Computed values

monoclinic C20H18FeO (space group P2_1) | r2SCAN+rVV10 | hole eff. mass (a direction) 38 m_e
Rb4ThMo4O16 (space group C2/c) | r2SCAN | hole effective mass along [010] 13 m_e | effective mass of holes at 2° to the c-axis 15 m_e
Ba2Ti4O9F2 (space group C2/m) | r2SCAN | hole effective mass along [010] 2.5 m_e | effective mass of holes at 18° to the c-axis 22 m_e | hole effective mass at 18° from the normal to the bc plane 25 m_e
orthorhombic SrCu2SnSe4 (space group I222) | r2SCAN+rVV10 | hole effective mass along [010] 0.29 m_e | hole eff. mass (c direction) 0.60 m_e | hole eff. mass (a direction) 0.85 m_e
orthorhombic AgAsS (space group Pnma) | r2SCAN | hole effective mass along [010] 0.11 m_e | hole eff. mass (c direction) 0.77 m_e | hole eff. mass (a direction) 1.1 m_e
SnVO4 (space group Cmmm) | r2SCAN+U | hole eff. mass (c direction) 1.1 m_e | hole effective mass along [010] 5.0 m_e | hole eff. mass (a direction) 5.6 m_e
FrSnAs (space group P63mc) | r2SCAN+rVV10 | m* of holes parallel to the (001) plane 0.47 m_e | hole eff. mass (c direction) 0.14 m_e
tetragonal ZnAs2 (space group I4_122) | r2SCAN | m* of holes parallel to the (001) plane 0.41 m_e | hole eff. mass (c direction) 0.18 m_e [observed: ZnAs2 (monoclinic, P21/c): hole mass = 2.45 m_e]
monoclinic C14H4Cl2N2O6 (space group P2_1/c) | r2SCAN+rVV10 | hole effective mass along [010] 3.5 m_e | m*h (8° off [10−1]) 20 m_e
tetragonal La2InO2 (space group I4/mmm) | r2SCAN | m* of holes parallel to the (001) plane 0.16 m_e | hole eff. mass (c direction) 2.3 m_e
AgPd2F5 (space group C2/m) | r2SCAN | hole eff. mass (c direction) 0.46 m_e | effective hole mass mh along the reciprocal axis a* 30 m_e
orthorhombic Na2TiGeS5 (space group Cmc2_1) | r2SCAN | hole eff. mass (a direction) 0.35 m_e | hole eff. mass (c direction) 3.8 m_e
orthorhombic Sr2MgSnS5 (space group Cmc2_1) | r2SCAN | hole eff. mass (a direction) 1.0 m_e | hole eff. mass (c direction) 2.5 m_e | hole effective mass along [010] 15 m_e
aragonite CaCO3 (space group Pnma) | r2SCAN | hole effective mass along [010] 1.1 m_e | hole eff. mass (c direction) 1.3 m_e | hole eff. mass (a direction) 25 m_e
AuSiAs (space group C2) | r2SCAN | effective mass of holes at 14° to the c-axis 0.097 m_e | hole effective mass along [010] 0.42 m_e | hole effective mass at 14° from the normal to the bc plane 1.9 m_e
Cs2PdBr4Cl2 (space group I4/mmm) | r2SCAN+rVV10 | m* of holes parallel to the (001) plane 0.81 m_e
orthorhombic TiVSe2I2 (space group Imm2) | r2SCAN+rVV10 | hole eff. mass (a direction) 3.0 m_e | hole effective mass along [010] 7.9 m_e
orthorhombic SrCaMnS3 (space group Pnma) | r2SCAN | hole eff. mass (c direction) 3.2 m_e | hole eff. mass (a direction) 5.6 m_e | hole effective mass along [010] 12 m_e
monoclinic NaLiTlF5 (space group C2/c) | r2SCAN | hole effective mass at 3° from the a axis 3.7 m_e | hole effective mass along [010] 18 m_e | hole effective mass at 3° from the normal to the ab plane 46 m_e
C12H24S4 (space group P21) | r2SCAN+rVV10 | hole effective mass along [010] 7.5 m_e | hole effective mass at 2° from the a axis 7.7 m_e
monoclinic MgMn2V4O12 (space group C2) | r2SCAN+U | hole effective mass at 15° from the normal to the ab plane 2.8 m_e | hole effective mass at 15° from the a axis 5.3 m_e
6H-perovskite Ba3LuRu2O9 | r2SCAN | m* of holes parallel to the (001) plane 3.3 m_e
RbTlPbO3 (space group P21/m) | r2SCAN | hole effective mass along [010] 1.0 m_e | hole eff. mass (a direction) 5.7 m_e | mh* (⊥ ab plane) 25 m_e
NaBiZn2F8 (space group Cmmm) | r2SCAN | hole eff. mass (a direction) 1.1 m_e | hole effective mass along [010] 3.0 m_e | hole eff. mass (c direction) 4.2 m_e